formula	system	theory	remark	result
amorphous SiO2 with 4.1 OH per nm²	reaction O-[C4H12NSi]* + Ru(acac)3 → O-Ru(acac)2* + [C4H12NSi]acac (Ru(acac)3 = tris(acetylacetonato)ruthenium) at a full inhibitor layer of bis(dimethylamino)dimethylsilane (bound by SiMe2(NMe2)2 + H* → SiC4H12N* + C2H7N; 2.1 per nm²), less one molecule per cell,, 1.45 nm² cell	HSE06-D3(BJ)//r2SCAN+rVV10	not checked against measurements; one patch of a glass that a learned potential made; the reference layer relaxed to a lower form; the slab has a lower form	transition-state energy (relative to the separated reactants) 2.41 eV; activation barrier (from the adsorbed state) 3.74 eV; reaction energy (from the separated reactants to the adsorbed products) 1.28 eV; reaction energy (from the separated reactants to the separated products) 1.64 eV
a-Al2O3 slab with 7.2 surface OH per nm²	reaction [C4H9O3P]H* + MoF6 → [C4H9O3P]MoF5* + HF at a full inhibitor layer of butylphosphonic acid (bound by BuPO3H2 + OH* → PC4H10O3* + H2O; 5.4 per nm²), 1.11 nm² cell	rev-vdW-DF2//r2SCAN+rVV10	not checked against measurements; one patch of a glass that a learned potential made; the reference layer relaxed to a lower form; the slab has a lower form	transition-state energy (relative to the separated reactants) 1.30 eV; activation barrier (from the adsorbed state) 1.60 eV; reaction energy (from the separated reactants to the adsorbed products) 0.69 eV; reaction energy (from the separated reactants to the separated products) 0.62 eV
Ru (0001), bare	reaction Ru(EtCp)2 → C14H17Ru* + H* (by C-H scission; Ru(EtCp)2 = bis(ethylcyclopentadienyl)ruthenium) at a full inhibitor layer of N,N-dimethylaniline (bound by PhNMe2 → C8H10N* + ½ H2; 1.9 per nm²), 1.57 nm² cell	rev-vdW-DF2//r2SCAN+rVV10	not checked against measurements	transition-state energy (relative to the separated reactants) 0.93 eV; activation barrier (from the adsorbed state) 1.67 eV; shift of the transition-state energy by the inhibitor (inhibited less uninhibited surface, each at its best site) 2.77 eV; reaction energy (from the separated reactants to the adsorbed products) 0.66 eV
non-crystalline Si3N4 with 4.3 surface NH2 and 4.3 surface NH per square nanometer	reaction N-H* + HfCp(NMe2)3 → N-Hf(C5H5)(NMe2)2* + HNMe2 (HfCp(NMe2)3 = (cyclopentadienyl)tris(dimethylamido)hafnium) at a full inhibitor layer of 1,2,4-triazole (bound by triazole + NH2* → C2H2N3* + NH3; 3.4 per nm²), 1.16 nm² cell	optB88-vdW//r2SCAN+rVV10	not checked against measurements; an unconfirmed saddle; its edge-sharing tetrahedra may be unusually reactive; one patch of a glass that a learned potential made; the slab has a lower form	transition-state energy (relative to the separated reactants) -0.41 eV; activation barrier (from the adsorbed state) 0.65 eV; shift of the transition-state energy by the inhibitor (inhibited less uninhibited surface, each at its best site) 0.20 eV
a-HfO2 slab with 6.7 surface OH per nm²	reaction O-H* + HfCl4 → O-HfCl3* + HCl at a full inhibitor layer of 2,2,6,6-tetramethyl-3,5-heptanedione (enol) (bound by Hthd + OH* → C11H19O2* + H2O; 1.7 per nm²), less one molecule per cell,, 1.19 nm² cell	HSE06-D3(BJ)//r2SCAN+rVV10	not checked against measurements; an unconfirmed saddle; one patch of a glass that a learned potential made	transition-state energy (relative to the separated reactants) -2.17 eV; activation barrier (from the adsorbed state) 0.84 eV; shift of the transition-state energy by the inhibitor (inhibited less uninhibited surface, each at its best site) -0.41 eV
a-TiO2 slab with 4.1 surface OH per nm²	reaction O-H* + Ru(tmm)(CO)3 → O-Ru(CO)3(tmm·H)* (Ru(tmm)(CO)3 = tricarbonyl(trimethylenemethane)ruthenium) at a full inhibitor layer of butylphosphonic acid (bound by BuPO3H2 + OH* → PC4H10O3* + H2O; 3.4 per nm²), 1.46 nm² cell	r2SCAN+rVV10	not checked against measurements; from a constrained structure, not a true saddle; one patch of a glass that a learned potential made	transition-state energy (relative to the separated reactants) 5.17 eV; activation barrier (from the adsorbed state) 5.90 eV; shift of the transition-state energy by the inhibitor (inhibited less uninhibited surface, each at its best site) 4.88 eV
W (110), bare	reaction [S]* + AlMe2(OiPr) → Me* + [S]AlMe(OiPr)* (AlMe2(OiPr) = isopropoxodimethylaluminium) at a full inhibitor layer of butanethiol (bound by BuSH → C4H9* + S* + ½ H2; 2.7 per nm²), 1.48 nm² cell	r2SCAN+rVV10	not checked against measurements; an unconfirmed saddle	transition-state energy (relative to the separated reactants) 0.17 eV; activation barrier (from the adsorbed state) 0.92 eV
Mo (110), bare	reaction MoO2Cl2 → MoO2Cl* + Cl* at a full inhibitor layer of N,N-dimethylaniline (bound by PhNMe2 → C8H10N* + ½ H2; 2.0 per nm²), 1.54 nm² cell	optB88-vdW//r2SCAN+rVV10	not checked against measurements; a higher saddle may lie on the way; from a constrained structure, not a true saddle	transition-state energy (relative to the separated reactants) -1.61 eV; activation barrier (from the adsorbed state) 1.14 eV
hydroxylated m-ZrO2(-111) with 4.5 × 10¹⁴ bridging OH/cm²	reaction butanal → C4H7O* + H* (as an enolate), 1.33 nm² cell	r2SCAN+rVV10	this method missed its lab check on barriers	transition-state energy (relative to the separated reactants) -0.67 eV
a-SiBCN (8 at.% H, Si28B24N54C8H10 supercell)	reaction Si-C + NH3 → Si-NH2 + H-C of one molecule with one Si-C bond, at one 1.77 Å bond picked for a low transition state and for a low product, with the attacked Si bonded to 2 N and 1 C, and the leaving C to 1 B and 2 Si at angles of 110° and 117° to the bond	PBE0-D3(BJ) on r2SCAN+rVV10 geometries	barely checked against measurements; the glass is a bond-switching model; this glass's gap and easiest reactions may be those of defects; probably about 0.2 eV too low, to judge by coupled cluster on molecules; the attacked bond doesn't fully break	transition-state energy (relative to the free gas and the empty glass) -0.50 eV; activation barrier (from the molecule's lowest state beside the bond) 1.43 eV
TiN(111), with a full layer of O in the places of the next N, and H on one O in three	reaction O-H* + MoOCl4 → O-MoOCl3* + HCl, 0.93 nm² cell	optB88-vdW//r2SCAN+rVV10	r2SCAN+rVV10 missed its lab check on barriers; a lower path may exist	transition-state energy (relative to the separated reactants) -1.16 eV
amorphous hydrogenated silicon carbonitride (a-SiCN:H) containing 39 at.% hydrogen (Si36N22C28H54 model)	reaction Si-H + HF → Si-F + H2 of one molecule with one Si-H bond, mean over 3 typical bonds	r2SCAN+rVV10	barely checked against measurements; the glass is a bond-switching model; probably about 0.2 eV too low, to judge by coupled cluster on molecules	transition-state energy (relative to the free gas and the empty glass) 1.10 eV; activation barrier (from the molecule's lowest state beside the bond) 1.54 eV